[r²SCAN] CoSnPb (Ima2) (remark: doubtful: the cell and its end members may not have kept one structure): CoSn2–CoPb2 mixing energy (I4/mcm endmembers as reference) = 27.22 meV per atom
[WC] Co2SnPb3 (Fmm2, orthorhombic) (remark: doubtful: it includes the strain energy of another functional's geometry): CoSn2–CoPb2 mixing energy (I4/mcm endmembers as reference) = 16.15 meV per atom
[LDA] Co2Sn3Pb (Fmm2, orthorhombic) (remark: doubtful: the cell and its end members may not have kept one structure): CoSn2–CoPb2 mixing energy (I4/mcm endmembers as reference) = 11.14 meV per atom